Calculated properties

With DFT (r2SCAN), we obtain for a (11-20)-oriented Lu1 Na1 S2 surface in R-3m (5.8 Å thick film) an EA of 2.61 eV.